Calculated properties

r²SCAN ΔSCF gives an In atom (with a share of the trapped electrons; neighbours O at 2.04, 2.19 and 2.22 Å; nearest metal Ga at 2.63 Å; 2.53 Å from the defect) at an O vacancy holding one H (charge -1; as H on metal; the missing O was bonded to 1 In and 3 Ga; nearest metals Ga at 2.0 Å, Ga at 2.2 Å, Ga at 2.5 Å, In at 2.5 Å and In at 2.9 Å) in amorphous InGaZnO4 (remark: not checked against measurements; a learned potential made the glass; metals trap two of the electrons, and in HSE06 such forms are almost never as stable as charge +1; without the cell's charged background, about 0.2 eV higher per unit of positive charge) a core-level In 3d binding-energy shift (relative to its element's mean in the defect-free film) of 0.14 eV.